formula, space group, method, reflection dip wavelength λ_dip [nm], minimum reflectance of the dip [%]
La₃IrGa₃Sn₂, "P6̄2m, hexagonal", r2SCAN, 520, 49
V6MoRu, Amm2, r2SCAN, 430, 56
Ca₂Zn₆Sn, "P3̄m1, trigonal", r2SCAN, 480, 62
Sc₃AuC, "I4/mcm, tetragonal", r2SCAN, 460, 43